[RPBE] Sn at the Σ13 (431)[-111] symmetric tilt grain boundary in bcc Mo, 0.99 solute atoms per nm² (remark: the same calculation in r2SCAN missed its lab check): impurity segregation energy at its preferred segregation site, relative to its preferred site in bulk molybdenum (negative if bound) = -0.75 eV